DFT results

When the Sr–Sr complex (SrHf–SrHf) in orthorhombic HfO2 (space group Pca21, #29) (charge 0, spin 1, about C1 symmetry, nucleus: Hf with 7 O at 2.02 to 2.27 Å, 4.01 Å from the atom with the most spin) is calculated with PBEsol on HSE06 geometries (remark: the electron may be partly the host's own), the net spin on the atom (in its Voronoi cell) is 0.011 electrons.